DFT results

formula & space group & method & remark & result \\
\hline
AlCdNaS$_4$Zn & I-4, no. 82 & DFT-r2SCAN & - & crystallographic density D$_x$ 3.29 g/cc; signed distance to the hull of all other phases (positive above) 25 meV atom⁻¹; cohesive energy of the solid 3.51 eV/atom \\
hexagonal Ti(0001) deposited on rhombohedral GeTe(11-20) & - & r²SCAN+rVV10 & this method failed a lab check: work of separation & work of separation 2.72 J/m2 \\
orthorhombic LaScO$_3$(100) deposited on orthorhombic LaInO$_3$(100) & - & r²SCAN+rVV10 & - & work of separation 2.83 J/m2; shortest nearest-neighbour distance across the interface 2.10 Å; interface dipole (ID) -0.125 eV \\
hexagonal MgTe(10-10) deposited on cubic PbSe(111) & - & r²SCAN+rVV10 & - & work of separation 0.596 J/m2; shortest nearest-neighbour distance across the interface 2.64 Å; interface dipole (ID) 1.08 eV \\